ZrCuGeAs (P4/nmm) / LDA / density of electronic states g(E) within roughly 0.2 eV on either side of the Fermi level: 0.160 states/eV per atom
MgHgO₂ (R3̄m, no. 166), substitutional indium on the magnesium site (In_Mg), sublattice concentration 1/13 / HSE06 (remark: doubtful) / substitutional energy: 3.0 eV
TlFeS2 (C2/m), (100) surface, 5.0 Å film / PBEsol / net spin moment: 0.2 μ_B/atom
CdSnSCl₂ (Cmcm, no. 63), 2D form, 1-layer-thick film / rVV10 / cleavage energy Ecl: 0.5 J/m2
Ag₂Cu₃ (R3̄m, no. 166) / EAM (force field) / elastic modulus C44: 36.46 GPa / Poisson's ratio (Voigt–Reuss–Hill average): 0.349 / isotropic aggregate VP: 4.640 km s⁻¹ / polycrystalline shear wave velocity: 2.234 km s⁻¹ / Debye temperature from elastic wave velocities: 309.5 K
Ba₄SbTe₂Br (1 0 0) surface (I4/mmm, no. 139), 10.3 Å thick film / HSE06 / specific surface energy: 0.3 J/m2
KNaTeBr₆ (P312, no. 149), neutral native sodium interstitial (Naᵢ), 27-atom supercell, elemental reference states / PBEsol / defect formation enthalpy ΔHf: -1.6 eV
SrCuMnSe₃ (P2₁/m, no. 11), neutral vacant selenium site (Va_Se) (next to 3 Mn), periodic cell with 24 atoms / HSE06 / total magnetic moment per cell: 18 μB / max. atomic spin moment ms: 4.443 μB
Cd₂HgSe₂Te (112̄0) surface (P3m1, no. 156), 6.6 Å thick film / PET-OMAD-S (machine-learned potential) / specific surface energy: 0.3 J/m2
AgCuAl₂Se₄ (1 0 0) surface (I4̄2m, no. 121), 5.6 Å thick film / HISS+SOC / electron affinity: 4.7 eV
pyrite-type PbO2 (Pa-3), Cl substituting for O, 1 in 16 / HSE06 (remark: doubtful: it includes the strain energy of another functional's geometry) / substitutional energy: 1.3 eV
Ta₂CrSe₆ (C2/m, no. 12) / rVV10 / B0: 36 GPa
TaNbVGe2 (Pmc21) / PBEsol / V/N: 15 Å3/atom
La5In3 (C2/c), neutral In vacancy (next to 2 In and 8 La), 32-atom cell / r²SCAN / avg. 1NN radial relaxation around the defect (+ outward, − inward): 0.043 Å / greatest distance moved by any host atom: 0.133 Å
ThAsS (P4/nmm), (100) surface, 6.0 Å film / PBEsol / specific surface energy: 1.2 J/m2
Ti3FeS6 (P-31c), neutral Ti vacancy (site 2 of 2), 40-atom cell / r²SCAN / density of electronic states g(E) within roughly 0.4 eV on either side of the Fermi level: 0.438 states/eV per atom / near-EF spin polarization: -46.22 % / total magnetic moment per cell: 15.83 μB / max. atomic spin moment ms: 3.648 μB
SrZnF₅ (C2/c, no. 15), substitutional lanthanum on the strontium site (La_Sr), sublattice concentration 1/4 / r2SCAN+D4+SOC (remark: doubtful: the average over energy may be far from the value at the Fermi level itself, and can even change the other way) / density of electronic states g(E) within roughly 0.4 eV on either side of the Fermi level: 0.490 states/eV per atom
Mn₄Co₃Ni (1 0 0) surface (I4/mmm, no. 139), 6.0 Å thick film / HSE12 (remark: doubtful) / near-EF spin polarization: -7.97 %
TiNi₅Si (P4/mmm, no. 123), neutral silicon-on-titanium antisite (Si_Ti), periodic cell with 28 atoms / HSE06 / density of electronic states g(E) within roughly 0.4 eV on either side of the Fermi level: 0.170 states/eV per atom
Cd₃Zn₂Te₅ (Cm, no. 8), substitutional gallium on the cadmium site (Ga_Cd) (site 3 of 3), sublattice concentration 1/9 / PBEsol / length of lattice vector a: 7.724 Å / b: 4.451 Å / lattice parameter c: 18.55 Å / ⟨dNN⟩ (dopant site, 4-fold coordination): 2.726 Å / atomic volume change ΔΩ/Ω0: -0.200 %
TiAgIn (C2/m, no. 12) / PBEsol / density of electronic states g(E) within roughly 0.2 eV on either side of the Fermi level: 0.766 states/eV per atom / near-EF spin polarization: -13.21 % / max. atomic spin moment ms: 0.291 μB
Ca₂MgAsBi (Cmc2₁, no. 36) / r²SCAN / V/N: 29 Å3/atom
Ta3Nb2Fe (Cmmm), neutral Ta-on-Nb antisite, 24-atom cell / PBEsol (remark: doubtful) / total magnetic moment per cell: 0.622 μB
Sr₂YCu₃O₆, (101)-oriented film, film thickness ~11 Å, plane indexed on the ordered lattice, Au replacing the outermost Cu atoms / HSE12 / max. atomic spin moment ms: 0.744 μB
Al₂Te₅ (C2/m, no. 12), 2D form, 3L / HISS+SOC / calculated direct band gap: 1.864 eV
PtSeTe (0 1 0) surface (P2₁/m, no. 11), 9.8 Å thick film / r²SCAN (remark: doubtful) / density of electronic states g(E) within roughly 0.2 eV on either side of the Fermi level: 0.364 states/eV per atom
Ba3Al2Sn2 (Immm), (100) surface, 4.6 Å film / HSE06 / density of electronic states g(E) within roughly 0.2 eV on either side of the Fermi level: 1.150 states/eV per atom
stibnite Sb2S3 (Pnma), V substituting for Sb (3-fold site), 6.25% V / r2SCAN+rVV10 / total magnetic moment per cell: 2 μB / max. atomic spin moment ms: 1.862 μB
AuAg₃In₈ (Pm3̄m, no. 221) / PBEsol (remark: without LO-TO splitting) / ω_max(Γ): 153 1/cm
Nb₂In₅ (1 0 0) surface (P4/mbm, no. 127), 10.0 Å thick film / HSE12s+SOC / vacuum work function: 4.1 eV
AuCoF₆, neutral vacant fluorine site (Va_F) (site 2 of 3) in a sheet, periodic cell with 32 atoms / HSE06 / calculated maximum bandgap in the neighbourhood of the Fermi energy: 2.108 eV / calculated E_LUMO − E_HOMO: 0.852 eV / total magnetic moment per cell: 15 μB / max. atomic spin moment ms: 3.140 μB
TiAu₄ (1 0 0) surface (I4/m, no. 87), 12.9 Å thick film / r2SCAN+SOC / density of electronic states g(E) within roughly 0.2 eV on either side of the Fermi level: 0.518 states/eV per atom